{"formula": "MgMn6P6O24", "sg": "P1", "xc": "r2SCAN+U", "conduction-band density-of-states effective mass [mₑ]": 7.4, "Nc at room temperature [cm^-3]": 5e+20, "splitting between the lowest CB and the next like-spin CB [eV]": 0.08, "m*_DOS,h [mₑ]": 18, "valence band effective density of states Nv at room temperature [cm^-3]": 1.9e+21, "energy offset ΔE to the next same-spin valence band [eV]": 0.01}
{"formula": "BiNa6F12", "sg": "P-1", "xc": "r2SCAN meta-GGA", "conduction-band density-of-states effective mass [mₑ]": 17, "Nc at room temperature [cm^-3]": 1.8e+21, "splitting between the lowest CB and the next like-spin CB [eV]": 0.36, "spin splitting between the conduction band edges [eV]": 0.39, "m*_DOS,h [mₑ]": 22, "valence band effective density of states Nv at room temperature [cm^-3]": 2.6e+21}
{"formula": "CuHgF4", "sg": "I4/mcm", "xc": "r2SCAN meta-GGA", "conduction-band density-of-states effective mass [mₑ]": 0.46, "Nc at room temperature [cm^-3]": 7.9e+18, "splitting between the lowest CB and the next like-spin CB [eV]": 0.47, "effective mass of holes [mₑ]": 49, "m*_DOS,h [mₑ]": 22, "valence band effective density of states Nv at room temperature [cm^-3]": 2.5e+21}
{"formula": "Cs3PbIn3Br8", "sg": "R-3m", "xc": "r2SCAN+rVV10", "conduction-band density-of-states effective mass [mₑ]": 0.56, "Nc at room temperature [cm^-3]": 1e+19, "E_CB2 − E_CB1 [eV]": 0.63, "effective mass of holes [mₑ]": 2.3, "m*_DOS,h [mₑ]": 3.8, "valence band effective density of states Nv at room temperature [cm^-3]": 1.8e+20}
{"formula": "C10H10Br2N6O2Zn", "sg": "P21/m", "xc": "r2SCAN+rVV10", "conduction-band density-of-states effective mass [mₑ]": 5.5, "Nc at room temperature [cm^-3]": 3.2e+20, "E_CB2 − E_CB1 [eV]": 0.00, "effective mass of holes [mₑ]": 4.6, "m*_DOS,h [mₑ]": 7.3, "valence band effective density of states Nv at room temperature [cm^-3]": 5e+20}
{"formula": "YPmNa2S4", "sg": "P2/m", "xc": "r2SCAN meta-GGA", "conduction-band density-of-states effective mass [mₑ]": 1.0, "Nc at room temperature [cm^-3]": 2.7e+19, "E_CB2 − E_CB1 [eV]": 0.03, "effective mass of holes [mₑ]": 1.3, "m*_DOS,h [mₑ]": 2.8, "valence band effective density of states Nv at room temperature [cm^-3]": 1.2e+20}
{"formula": "PaHoN2Se", "sg": "I4mm", "xc": "r2SCAN meta-GGA", "conduction-band density-of-states effective mass [mₑ]": 1.5, "Nc at room temperature [cm^-3]": 4.6e+19, "E_CB2 − E_CB1 [eV]": 0.18, "effective mass of holes [mₑ]": 0.70, "m*_DOS,h [mₑ]": 1.8, "valence band effective density of states Nv at room temperature [cm^-3]": 5.8e+19}
{"formula": "Sr2SmCu2TaO8", "sg": "P4/mmm", "xc": "r2SCAN meta-GGA", "conduction-band density-of-states effective mass [mₑ]": 1.7, "Nc at room temperature [cm^-3]": 5.4e+19, "splitting between the lowest CB and the next like-spin CB [eV]": 0.00, "effective mass of holes [mₑ]": 0.72, "m*_DOS,h [mₑ]": 3.9, "valence band effective density of states Nv at room temperature [cm^-3]": 1.9e+20}
{"formula": "MgCdIn4S8", "sg": "R3m", "xc": "r2SCAN meta-GGA", "conduction-band density-of-states effective mass [mₑ]": 0.15, "Nc at room temperature [cm^-3]": 1.5e+18, "E_CB2 − E_CB1 [eV]": 0.84, "effective mass of holes [mₑ]": 1.8, "m*_DOS,h [mₑ]": 8.9, "valence band effective density of states Nv at room temperature [cm^-3]": 6.6e+20}
{"formula": "C16H20CoN14", "sg": "P-1", "xc": "r2SCAN+rVV10", "conduction-band density-of-states effective mass [mₑ]": 12, "Nc at room temperature [cm^-3]": 1e+21, "splitting between the lowest CB and the next like-spin CB [eV]": 0.40, "spin splitting between the conduction band edges [eV]": 0.40, "effective mass of holes [mₑ]": 27, "m*_DOS,h [mₑ]": 11}
{"formula": "MnAg2CaBr6", "sg": "R-3", "xc": "r2SCAN+U+rVV10", "conduction-band density-of-states effective mass [mₑ]": 0.32, "Nc at room temperature [cm^-3]": 4.5e+18, "splitting between the lowest CB and the next like-spin CB [eV]": 0.49, "effective mass of holes [mₑ]": 5.3, "m*_DOS,h [mₑ]": 11, "valence band effective density of states Nv at room temperature [cm^-3]": 9.5e+20}
{"formula": "YVO8Se2", "sg": "Aem2", "xc": "r2SCAN meta-GGA", "conduction-band density-of-states effective mass [mₑ]": 8.2, "Nc at room temperature [cm^-3]": 5.8e+20, "E_CB2 − E_CB1 [eV]": 0.91, "effective mass of holes [mₑ]": 2.0, "m*_DOS,h [mₑ]": 2.8, "valence band effective density of states Nv at room temperature [cm^-3]": 1.2e+20}